Calculated properties

crystal  space group  functional  spectral reflectance R(λ) at 450 nm [%]  spectral reflectance R(λ) at 550 nm [%]  spectral reflectance R(λ) at 633 nm [%]  spectral reflectance R(λ) at 650 nm [%]
Nb2NiSi2  C2/m, No. 12  DFT-r2SCAN  48  52  52  52
Y3TiNi8  R3m, No. 160  DFT-r2SCAN  55  61  66  67
Sc2Mg2Ag  I4/mmm, No. 139  DFT-r2SCAN  41  55  62  62
MgAg2In  P63/mmc, No. 194  DFT-r2SCAN  67  64  59  58
Hf3Zr2TaN6  C2/m  DFT-r2SCAN  79  87  90  91
ZnGa7Al4  P-1, No. 2  DFT-r2SCAN  94  93  93  93
SrPtP  P-6m2, No. 187  DFT-r2SCAN  45  57  59  59
TiMn2B4  Immm  DFT-r2SCAN  49  54  55  55